DFT results

compound; case; theory; remark; ionization energy from the bulk VBM averaged over both surfaces [eV]
isolated slab with 6 metal-atom layers built from bulk ferroelectric Pca21 HfO2 in the (100) orientation; polar axis c, with 2 × (O added as a peroxide) on each face per 25 Å² cell; one-shot HSE06 on r2SCAN+rVV10 orbitals and geometries; "this method missed its lab check; the k-mesh can miss a band edge"; 9.89